Compound & Symmetry & System & Functional & Result \\
\hline
B20 nickel monosilicide & P2$_{1}$3 & gallium on the silicon site, 25% Ga doping & LAK & density of states within about 0.4 eV of the Fermi level 0.283 states/eV per atom \\
Bi$_{3}$Ba$_{7}$O$_{2}$ & I4/mmm & - & r2SCAN+SOC & density of states within about 0.4 eV of the Fermi level 0.467 states/eV per atom \\
Ti$_{4}$CSb$_{2}$P & P$\bar{3}$m1 & arsenic on the antimony site, 1 out of 8 & DFT (r2SCAN) & density of states within about 0.4 eV of the Fermi level 0.579 states/eV per atom \\
Y$_{2}$TeSe & P4mm & bromine on the tellurium site, 1 out of 8 & r2SCAN+SOC & density of states within about 0.4 eV of the Fermi level 0.470 states/eV per atom \\
Pt3Al & Pm-3m & Ti substituting for Pt, 4.17% Ti & DFT-PBEsol & density of states within about 0.4 eV of the Fermi level 0.454 states/eV per atom \\
VRbSe$_{2}$ & Fddd & neutral rubidium vacancy, 32-atom host supercell & DFT (r2SCAN) & density of states within about 0.4 eV of the Fermi level 0.431 states/eV per atom; spin polarisation near the Fermi level 86.90 %; net spin moment of the cell 15 μB; largest spin moment on one atom 1.833 μB \\
ZnCu$_{3}$Ni$_{4}$ & I4/mmm & - & DFT (r2SCAN) & density of states within about 0.4 eV of the Fermi level 1.308 states/eV per atom \\
AlNb$_{2}$C MAX phase & P6$_{3}$/mmc & iron on the niobium site, 1 out of 16 & DFT-PBEsol & density of states within about 0.4 eV of the Fermi level 0.417 states/eV per atom; spin polarisation near the Fermi level -1.35 %; net spin moment of the cell 1.503 μB; largest spin moment on one atom 1.414 μB \\